Calculated properties

## V_O in a-In-Ga-Zn-O (In:Ga:Zn = 2:1:1), independent structural model 2 with 171 atoms
DD-PBE0 results
remark: a learned potential made the glass; not checked against measurements
thermodynamic (+2/0) level measured downwards from the conduction band minimum, with the site optimized separately for each charge state: -0.11 eV

## Cl on O's site in amorphous Ga-Zn oxide (Ga:Zn = 1:5), mean over sites
HSE06 results
remark: a learned potential made the glass; not checked against measurements; some of its traps are shallow in r2SCAN, and may ionise in a larger cell
E_c − ε(+/−): -0.34 eV

## O-site vacancy in the amorphous phase of In2O3, independent structural model 2 with 180 atoms
DD-PBE0 results
remark: a learned potential made the glass; not checked against measurements
thermodynamic (+2/0) level measured downwards from the conduction band minimum, with the site optimized separately for each charge state: -0.50 eV

## H-occupied O vacancy in amorphous In-Sc oxide with In:Sc = 5:1, site-averaged
HISS results
remark: a learned potential made the glass; not checked against measurements; some of its traps are shallow in r2SCAN, and may ionise in a larger cell; leaves out sites that trap nothing; at some sites another trap is over 1 eV lower
E_c − ε(+/−): -0.57 eV
thermodynamic transition level ε(+1/-1) measured downwards from the CBM, after any downhill hop in each charge state: -0.68 eV